Simulation summary

MACE-MPA-0 (machine-learned potential) run on Ba4SbO6 (R-3c, #167) finished: lowest optical phonon frequency at Γ (imaginary shown as negative) = -285.4 1/cm